* HfSiGe2 (Amm2, no. 38): HSE06 near-Fermi-level density of states (DOS, window half-width ≈ 0.2 eV) 0.346 states/eV per atom
* Ca3Y (Cmmm): PBEsol formation energy per atom 0.09 eV atom⁻¹
* ordered CdSnS0.5Se0.5Te (R3m, no. 160): PET-OMat-S (machine-learned potential) (remark: without LO-TO splitting) highest-frequency Γ mode without LO–TO splitting 168 cm^-1
* NiIr2Ru5 (R-3m, no. 166): r²SCAN near-Fermi-level density of states (DOS, window half-width ≈ 0.2 eV) 1.468 states/eV per atom
* ordered Lu2Si1.5Ge0.5O7 (R-3m, no. 166): PBEsol optical absorption threshold at 10 per micron 5.552 eV, power reflection coefficient at 589 nm 12.90 %, real refractive index (589 nm) 2.121, extinction coefficient at 589 nm 0.000, real refractive index (193 nm) 2.578, extinction coefficient at 193 nm 0.696
* ordered Mg0.5Zn0.5S0.75Te0.25 (Pmmm, no. 47): PET-OMat-S (machine-learned potential) lowest zone-center optical phonon frequency (negative if imaginary) -123.1 cm^-1
* In3B2As5 (Imm2, no. 44), +1.5% biaxial strain in the (100) plane: r²SCAN strain energy 5.334 meV/atom, average in-plane stress (tensile positive) 2.628 GPa
* Co5MnSb (P4/mmm, no. 123): r²SCAN (remark: doubtful: it relaxed to a cell whose proportions differ from the given one's by over 8%) formation energy per atom 0.17 eV atom⁻¹